{"compound": "ordered Hf₀.₇₅Zr₀.₂₅S₂", "space_group": "P2/m, No. 10", "system": "ultrathin sheet, N = 2 layers", "method": "PET-OMat-S+D3(BJ) (machine-learned potential)", "energy of cleavage [J m⁻²]": 0.43}
{"compound": "In2Ga3P2As3", "space_group": "Cm", "system": "neutral P-on-Ga antisite (next to 1 As and 3 P), 30-atom cell, from the pure elements", "method": "GGA-PBEsol", "remark": "doubtful", "formation energy E_f [eV]": 2.25}